DFT results

## C$_{8}$H$_{20}$Cu$_{2}$I$_{2}$N$_{4}$S$_{4}$ (space group P$\bar{1}$), at a pressure of 0.5 GPa
DFT (LDA) results
electron effective mass: 8.65 electron masses

## As4 S1 Te2 (space group R$\bar{3}$m)
vdW-DF3-opt2 results
formation energy: -0.05 eV per atom

## Al6 Cu2 Pt1 Ru1 (space group P3m1)
DFT-PBEsol results
density of states within about 0.2 eV of the Fermi level: 0.264 states/eV per atom

## Co1 Ni2 O8 V2 (space group Cmce)
DFT (r2SCAN) results
magnetic moment: 0.00 μB per atom

## Cu8 Mo1 (space group I4/mmm)
SevenNet-0 (machine-learned potential) results
remark: without LO-TO splitting
highest zone-center phonon: 245 cm⁻¹

## In3PAs2 (space group P-3m1)
GFN1-xTB (tight binding) results
bulk modulus: 94 GPa

## Br4 Cl2 Ga2 Pd1 (space group I4/mmm)
DFT-PBEsol results
calculated band gap: 0.27 eV

## Sn2GeC5 (space group Imm2)
DFT (r2SCAN) results
density: 5.558 g/cm³
mean distance to the nearest neighbour: 1.762 Å
lattice constant a: 6.142 Å
lattice constant b: 6.915 Å
lattice constant c: 10.42 Å
mean distance from the C site to its 4 nearest neighbours: 2.000 Å

## Au3 Nb1 Se3 Te1 (space group R3m)
PET-OMat-S+D3(BJ) (machine-learned potential) results
bulk modulus: 31 GPa

## BaHgSi (space group P63/mmc)
rMS-RPBEl results
formation energy: -0.43 eV per atom

## LiZn2AlO4 (space group I-42m)
DFT-PBEsol results
electron effective mass: 0.32 electron masses

## Co1 Si1 Ti1 (space group P$\bar{6}$2m), -4.5% equibiaxial strain in (10$\bar{1}$0)
TM results
density of states within about 0.2 eV of the Fermi level: 0.779 states/eV per atom

## Co2 Fe1 Ni2 (space group R3m), +1.5% equibiaxial strain in (0001)
DFT (r2SCAN) results
density of states within about 0.2 eV of the Fermi level: 1.031 states/eV per atom
spin polarisation near the Fermi level: -74.66 %
largest spin moment on one atom: 2.806 μB

## rock-salt InAs (space group Fm-3m)
DFT (LDA) results
bulk modulus: 76 GPa
observed: bulk modulus = 40.6 GPa (6-coordinate, high-pressure phase)

## B1 Fe1 Y1 (space group P4/nmm), +1% equibiaxial strain in (001)
MS1 results
remark: doubtful: it relaxed to a cell whose proportions differ from the given one's by over 8%
density of states within about 0.2 eV of the Fermi level: 0.500 states/eV per atom
spin polarisation near the Fermi level: -8.10 %
largest spin moment on one atom: 1.635 μB
energy relative to the unstrained cell: 2.450 meV/atom
mean in-plane stress, positive in tension: 2.560 GPa

## As1 Ni1 V1 (space group Pnma), +1% axial strain in the [100] direction
hybrid DFT (HSE06) results
volume: 12.8 Å³ per atom